When RuOs3Te4Se4 (No. 12) is calculated with vdW-DF-cx (remark: doubtful: it includes the strain energy of another functional's geometry), the formation energy is 0.00 eV per atom.